| Formula | Symmetry | Theory | Remark | Formation energy referenced to the P2/m phases of Na2YBiSe4 and Na2YBiTe4 [meV per atom] |
|---|---|---|---|---|
| Na2YBiTeSe3 | Pm | DFT (LDA) | doubtful: it includes the strain energy of another functional's geometry | 5.435 |